With transition-state theory on RPBE//r2SCAN+rVV10, we obtain for the reaction B-O-H* + AlMe3 → B-O-AlMe2* + CH4 (next cycle's ligand exchange; following O-H* + BCl3 → O-BCl2* + HCl and then O-BCl2* + H2O → O-BCl(OH)* + HCl and then O-BCl(OH)* + H2O → O-B(OH)2* + HCl; the grafted B is bonded to one O of the surface) on α-cristobalite SiO2(101) slab with 4.9 single Si–OH groups per square nanometer of surface (lateral cell size 1.63 nm²) (remark: r2SCAN+rVV10 missed its lab check on barriers) a log10 of the pseudo-first-order rate constant (s⁻¹) for reaction of a free site with the gas at 1 Torr and 200 °C of -1.5, a log10 of the pseudo-first-order rate constant (s⁻¹) for reaction of a free site with the gas at 1 Torr and 300 °C of -1.2, a log10 of the pseudo-first-order rate constant (s⁻¹) for reaction of a free site with the gas at 1 Torr and 400 °C of -1.0 and a log_10 k(100 °C) for barrier crossing by the adsorbed reactant (k in s⁻¹) of 9.8.
With rev-vdW-DF2, we obtain for Ni(acac)2 adsorbed on Al/Ni-terminated NiAl(110) precovered with 3.0 C2H5 per nm² (1.64 nm² cell, acac: acetylacetonate) a shortest bond from adsorbate Ni to surface Ni of 2.56 angstrom, a minimum bond length from adsorbed-species nickel to surface aluminum of 2.71 angstrom, a minimum bond length from adsorbed-species oxygen to surface aluminum of 1.89 angstrom, a max. C-C bond length (adsorbate) of 1.51 angstrom, a maximum Ni-O bond length within the adsorbate of 2.06 angstrom and a maximum C-O bond length within the adsorbate of 1.32 angstrom.
Calculations on an unsupported (112) film with a thickness of 1.17 nm, made of Al3Hf [I4/mmm, no. 139] (D0_22, 5 atomic layers thick, T = 300 K, transport along [1-10]) with RPBE on rescaled r2SCAN geometries (remark: not checked against measurements) yield a ballistic conductance per unit width G/W of 5.34 G₀/nm, a Sharvin conductance per unit area of 0.347 ×10¹⁵ S/m², a ballistic conductance per unit area relative to bulk of 0.765 and a (σ/τ)/(σ/τ)_bulk at equal constant τ of 0.444.
Calculations on an O atom (bonded to 1 In and 3 Zn; 3.30 Å from the defect) at an O vacancy holding two H (charge 0; as two H on metals; the missing O was bonded to 1 In and 3 Zn; nearest metals Zn at 1.9 Å, Zn at 2.0 Å, In at 2.1 Å, Zn at 2.7 Å and Zn at 2.9 Å) in amorphous ternary oxide containing indium and zinc in a mole ratio of 1 to 2 with r2SCAN (remark: not checked against measurements; a learned potential made the glass; with the core hole its sign may differ) yield an initial-state oxygen 1s core-electron binding energy minus its mean value in the film without defects of -0.44 eV and an initial-state O 1s core-level binding energy shift relative to the same atom in the defect-free structure of -0.07 eV.
Calculations on the reaction Al(C2H5)(dmap)* → Al(dmap)* + C2H5* on Al-terminated Ni2Al3(10-11) (dmap: 1-dimethylamino-2-propoxide) with rev-vdW-DF2 (remark: this method puts whole depositions too far uphill) yield a reaction energy at infinite separation of the adsorbed species of -0.09 eV.
With DD-r2SCAN, we obtain for a vacant W site in 2H-tungsten diselenide [P63/mmc, no. 194] (spin state with total moment 2 μB for defect charge 0 and 3 μB for defect charge -1, metastable form of the defect at charge 0) (remark: the spin is unsure; the carrier changes its orbital on the way; from an extrapolated curve; such barriers missed their lab check, and real ones can be far lower) a classical h⁺ capture barrier (CCD curve crossing, q_initial = -1) of 0.62 eV.
Calculations on Li substituting for Zr in monoclinic zirconium dioxide [P21/c, no. 14] (charge -1, atom: O with 1 O at 1.49 Å, 1 Li at 2.08 Å and 1 Zr at 2.17 Å, 2.1 Å from the defect) with PBEsol ΔSCF on r2SCAN geometries (remark: such values missed their lab check) yield a ΔEB(O 1s) relative to the same site in the perfect lattice of 1.57 eV and an O 1s binding energy minus its site-averaged value in the defect-free lattice of 1.35 eV.
Calculations on the reaction Ga* + 3 F* + 3 CF3COOH(g) → Ga vacancy + Ga(CF3COO)3(g) + 3 HF(g) at a top Ga atom (originally bonded to 3 F and 2 O) on fluorinated β-Ga2O3(010), θ(F) = 11.6 nm⁻² (A = 1.37 nm² per surface cell) with ωB97M-V//r2SCAN+rVV10 (remark: r2SCAN+rVV10 missed its lab check on which materials etch; the surface is metastable, as it has a lower form) yield an overall energy of reaction per atom etched of 4.43 eV.
With ωB97M-V/SMD//B3LYP-D4, we obtain for the reaction in water in which HO2⁻ oxidizes the Ge-H bond of Ge(SiH3)2(OH)-H (a molecular model of SiGe) (3 additional explicit water molecules, 1 M etchant, single-step oxidation) (remark: this method missed its lab check; the change with temperature is unreliable; probably too high, as this functional overestimates saddles with a long O-O bond; ωB97M-V's barriers for Ge and SiGe are far above those from measured etch rates) an overall free-energy barrier ΔG‡ (80 °C, largest climb from the reactants or any earlier minimum) of 122.8 kJ/mol and a log10(k_Eyring/s⁻¹) per bond at 80 °C with 1 mol/L etchant of -5.3.
With r2SCAN, we obtain for Si on P's site at the Al core of the 30° Shockley partial in AlP [F-43m] (Burgers vector 1/6⟨112⟩, line along ⟨110⟩, glide plane (111), core structure: glide set, with its core atoms paired along the line, one defect per 15.5 Å of line) a nearest-neighbor distance of Si at the dislocation core, charge state +1 of 2.33 angstrom, a Löwdin charge on Si at the dislocation core in charge state +1 of -0.38 e, a separation between the most favourable binding site and the centre of the dislocation core in charge state +1 of 2.0 angstrom and a percentage excess in Voronoi volume, in the pristine core, at its preferred site in charge state +1 of -0.1 %.
With DD-PBE0 on HSE06 geometries, we obtain for B substituting for Si neighboring B substituting for Si in zircon-type hafnium orthosilicate (charge -1, spin 1/2, about C1 symmetry, nucleus: O with 1 B at 1.50 Å and 2 Hf at 2.08 to 2.22 Å, 2.86 Å from the atom with the most spin) (remark: this charge is never the stable one) a Fermi contact hyperfine coupling a_iso of ¹⁷O of -4.32 MHz, an anisotropic part b of the ¹⁷O hyperfine interaction (A∥ = a_iso + 2b) of -4.63 MHz, a CQ(¹⁷O) of -3.67 MHz and a spin-up minus spin-down electron count in the atom's Voronoi cell of 0.024 electrons.
With r2SCAN+rVV10, we obtain for one triplet O2 molecule in a-Na2Si2O5 (remark: not checked against measurements; a learned potential made the glass; the search can miss sites where the gas takes an electron or reacts; in some cells a lower path may be missing, or one of the path's saddles is unconfirmed, so the barrier may be too low) a permeation energy barrier ΔE_perm (top of the easiest pathway through the glass, with the free gas as zero), median value for 5 cells of 1.20 eV, a permeation barrier including zero-point energy, from the gas phase to the top of the easiest path through the glass (median over 5 cells) of 1.25 eV, a median diffusion activation energy ED (5 cells, maximum along the most favourable pathway through the glass, measured from the most stable site) of 1.25 eV and an E_diff incl. ZPE (top of easiest path through the glass vs. lowest site, median of 5 cells) of 1.26 eV.
With r2SCAN+rVV10, we obtain for a free-standing (100) film of 6 cation layers cut from polar orthorhombic (Pca21) HfO2 (polar axis c, 1×2 cell, bare, doped with 1 Y for Hf and 1 interstitial H per 51 Å² cell, dopants in the second cation layer) (remark: not checked against measurements; includes a move of the H to the surface) an energy of solution with bixbyite Y2O3 and H2O as reactants and monoclinic HfO2 as product of -0.848 eV per Y and a change in vacuum-level offset upon doping (face nearer the dopants minus far face) of -1.57 eV.
Calculations on Fe in an interstitial position in β-silicon nitride (neutral defect with 2 unpaired electrons, directionally averaged) with PBEsol (partly with r2SCAN force constants) + T-matrix and Boltzmann transport (remark: the same calculation in r2SCAN missed its lab check; leaves out scattering by the defect's spin or reorientation; may not be converged in the phonon mesh; this method makes the pure crystal's conductivity far too high; a defect's relative effect may be much too large; rough, as an atom is too loosely held to be harmonic) yield a defect concentration for a 10% reduction in lattice thermal conductivity at room temperature of 9.5e+18 cm⁻³ and a defect concentration for a 50% reduction in lattice thermal conductivity at room temperature of 1.6e+20 cm⁻³.
With r2SCAN, we obtain for Al at the coincidence interface of Rh(111) with TiN(001) (one solute atom per 1.00 nm², matched at 16:11 surface cells, rotated by 4.3°, TiN strained by 2.4% and -0.8%) (remark: not checked against measurements; an idealized interface, with no sites tried inside the TiN; the host has moments that may be an artifact) an E_seg,FS (solute, bulk Rh substitutional site to Rh fracture surface, negative if bound) of -0.27 eV.
With r2SCAN+rVV10, we obtain for the reaction BH2* + H* → BH* + H2(g) (elimination from an adsorbed fragment; the group's H leaves with the other site's H, and its B atom bonds to that site) at two bonded surface atoms (Ge-BH2 and Ge-H) on otherwise H-covered Ge(110) (1.36 nm² cell) (remark: other bonds change too) a ZPE contribution to the reaction energy, taken to the separated products of -0.16 eV.